Computed values

PBE predicts that GeSnO4 (P21/c, #14) (biaxially strained by +1.6% in the (001) plane) has a lattice constant a of 5.627 Å, a unit-cell edge length b of 4.767 Å, a unit cell dimension c of 5.526 Å, a crystal density of 6.230 g cm⁻³, an average nearest-neighbor distance ⟨d_NN⟩ of 1.936 Å and a minimum first-shell distance around Sn of 2.053 Å.
rev-vdW-DF2 gives SnPbS2 (Cm, #8) a lattice constant a of 21.63 Å, a unit-cell edge length b of 4.164 Å, a unit cell dimension c of 7.215 Å, a crystal density of 6.343 g cm⁻³, an average nearest-neighbor distance ⟨d_NN⟩ of 2.909 Å and a β (conventional cell) of 109.5 degrees. Experimentally, SnPbS2 (teallite, Pnma) has a density of 6.36 g/cm³ (measured specific gravity).
PBEsol predicts that G-phase Al16Co7Zr6 has a lattice constant a of 11.94 Å, a crystal density of 5.435 g cm⁻³, an average nearest-neighbor distance ⟨d_NN⟩ of 2.516 Å, a minimum first-shell distance around Zr of 2.807 Å and a longest Zr–X distance (X = first-shell neighbor) of 3.275 Å.
PBEsol gives Pb2ZrTiO6 (lead zirconate titanate 50/50) (P4/mmm, #123) (under 1.5 GPa pressure) a lattice constant a of 4.043 Å, a unit cell dimension c of 8.002 Å, a crystal density of 8.244 g cm⁻³, an average nearest-neighbor distance ⟨d_NN⟩ of 2.135 Å, a minimum first-shell distance around O of 1.900 Å and a longest O–X distance (X = first-shell neighbor) of 2.101 Å.